First-principles data

- PtCoO2 in R-3m, neutral Co-on-Pt antisite, 28-atom cell: PBEsol density of states within about 0.4 eV of the Fermi level 0.305 states/eV per atom, spin polarisation near the Fermi level -21.86 %, net spin moment of the cell 0.934 μB, largest spin moment on one atom 0.867 μB
- Ag, substitutional gold impurity, site fraction 1/27: PBEsol (remark: doubtful) density of states within about 0.4 eV of the Fermi level 0.319 states/eV per atom
- TiAgTl2F6 in Fm-3m, #225: LDA (remark: doubtful) density of states within about 0.4 eV of the Fermi level 0.445 states/eV per atom
- In4PAsSb2 in R3m, #160, neutral phosphorus-on-arsenic antisite, 32-atom simulation cell: PBEsol (remark: doubtful) density of states within about 0.4 eV of the Fermi level 0.071 states/eV per atom
- GeGa2Sb2Te7 in P3m1, #156, titanium on the gallium site (site 1 of 2), site fraction 1/8: WC density of states within about 0.4 eV of the Fermi level 0.400 states/eV per atom
- Al4Ba in I4/mmm, #139, (001) biaxial strain, ε∥ = +1.5%: rev-vdW-DF2 density of states within about 0.4 eV of the Fermi level 0.269 states/eV per atom
- WMoGe2Si2 in Cmmm, Sb substituting for Ge, 1 in 12: r2SCAN density of states within about 0.4 eV of the Fermi level 0.160 states/eV per atom
- Hf3Zr2S5Te5 in P3m1: PBE+D3(BJ) density of states within about 0.4 eV of the Fermi level 0.262 states/eV per atom
- PbGaAu2Li4 in R3m, #160, tin on the lead site, site fraction 1/4: PBE density of states within about 0.4 eV of the Fermi level 0.285 states/eV per atom
- TiSi in Cmmm, #65, hafnium on the titanium site, 25% Hf doping: PBEsol density of states within about 0.4 eV of the Fermi level 0.611 states/eV per atom
- Sn6Nb6Y in P6/mmm, #191, aluminum on the tin site (site 2 of 3), 4.17% Al doping: LDA density of states within about 0.4 eV of the Fermi level 0.452 states/eV per atom
- NbSiC2 in P3m1, #156: r2SCAN density of states within about 0.4 eV of the Fermi level 0.371 states/eV per atom
- SrBaSi4 in P-3m1, #164, indium on the silicon site (site 1 of 2), site fraction 1/16: PBE density of states within about 0.4 eV of the Fermi level 0.330 states/eV per atom
- pyrite-type PtSb2, gold on the platinum site, site fraction 1/8: r2SCAN density of states within about 0.4 eV of the Fermi level 0.216 states/eV per atom
- Ni3PtSi4 in Pmc21, #26, neutral platinum self-interstitial, 32-atom simulation cell: PBE density of states within about 0.4 eV of the Fermi level 0.293 states/eV per atom
- PtTiZr2Si4 in Pm, #6: PBEsol+SOC density of states within about 0.4 eV of the Fermi level 0.546 states/eV per atom
- TiN, oxygen on the nitrogen site, site fraction 1/16: r2SCAN density of states within about 0.4 eV of the Fermi level 0.399 states/eV per atom
- NbSSe, bromine on the selenium site in a sheet, 14.3% Br doping: PBE (remark: doubtful) density of states within about 0.4 eV of the Fermi level 0.627 states/eV per atom
- A15 V3Si in Pm-3n, #223, germanium on the silicon site, site fraction 1/8: r2SCAN density of states within about 0.4 eV of the Fermi level 1.181 states/eV per atom
- ZrGe2 in P21/m, #11: PBE density of states within about 0.4 eV of the Fermi level 0.272 states/eV per atom
- NaCl-type ScC: PBEsol density of states within about 0.4 eV of the Fermi level 0.699 states/eV per atom, highest zone-centre vibration of the computed cell 477.2 cm⁻¹
- Co6TaTi in P4/mmm, #123: PBE density of states within about 0.4 eV of the Fermi level 1.166 states/eV per atom
- Cu3MgS2Se2 in P3m1, #156: r2SCAN+SOC density of states within about 0.4 eV of the Fermi level 0.600 states/eV per atom
- VTi3Si2C2 in P3m1, #156, neutral titanium monovacancy (site 2 of 3), 32-atom simulation cell: PBEsol density of states within about 0.4 eV of the Fermi level 0.440 states/eV per atom
- AlIn2Li4As in C2/m, #12: PBE+D3(BJ) density of states within about 0.4 eV of the Fermi level 0.275 states/eV per atom
- TaWN2 in Pmm2, O substituting for N (site 2 of 6), 16.7% O: PW91 density of states within about 0.4 eV of the Fermi level 0.452 states/eV per atom
- WZrS3Se in P3m1, #156, neutral tungsten monovacancy, 24-atom simulation cell: rev-vdW-DF2 density of states within about 0.4 eV of the Fermi level 0.543 states/eV per atom
- ReMo3S8 in Pmm2, #25: r2SCAN+rVV10 (remark: doubtful: the cell isn't fully relaxed) density of states within about 0.4 eV of the Fermi level 0.238 states/eV per atom
- Cu: LAK density of states within about 0.4 eV of the Fermi level 0.307 states/eV per atom
- AgLi3 in P63/mmc, #194: PBEsol density of states within about 0.4 eV of the Fermi level 0.351 states/eV per atom
- ScMg4Na in F-43m, #216: PBEsol density of states within about 0.4 eV of the Fermi level 0.805 states/eV per atom
- NiPtSi2 in Pmn21, #31, neutral silicon-on-platinum antisite, 32-atom simulation cell: r2SCAN density of states within about 0.4 eV of the Fermi level 0.327 states/eV per atom